Calculated properties

crystal & space group & system & theory & result \\
\hline
AlAs3Ga2 & Cm & - & HSE06@PBE & calculated electronic band gap 1.46 eV \\
Al5N6Y & C2/m & - & PET-OMat-S (machine-learned potential) & formation energy from the elements -1.19 eV atom⁻¹ \\
Zr3NbTi4Si8 & Pmm2 & +0.8% biaxial strain in the (010) plane & PET-MAD-S 1.6 (machine-learned potential) & strain energy E_s 1.081 meV per atom; average in-plane normal stress (+ tensile, − compressive) 1.336 GPa \\
Al3Ga3N4Sb2 & P3m1 & - & rev-vdW-DF2 & formation energy from the elements -0.72 eV atom⁻¹ \\